{"formula": "Si", "case": "(C(Si)–Pt(Si)) defect complex, charge -1, spin 1/2, about Cs symmetry, nucleus: Si with 4 Si at 2.35 to 2.39 Å, 5.44 Å from the atom with the most spin", "xc": "r2SCAN on HSE06 geometries", "net spin within the atom's Voronoi cell [electrons]": 0.019}